At the an independent-particle absorption spectrum (r²SCAN, shifted to HSE06's gap) level, ZnHfWO6 [Pbcn, no. 60] (gap: HSE06, wavelength: 480, thickness: 500) shows a calculated blueshift of the optical absorption onset from the electronic band gap of 0.09 eV, a refractive index n (λ = 480 nm) of 2.22 and a birefringence Δn at 480 nm of 0.118.

According to an independent-particle absorption spectrum (r²SCAN+U, shifted to HSE06's gap), MoAsO4 [P21/c] (gap: HSE06, wavelength: 490, thickness: 500) has a calculated blueshift of the optical absorption onset from the electronic band gap of 0.30 eV, a refractive index n (λ = 490 nm) of 2.43 and a birefringence Δn at 490 nm of 0.263.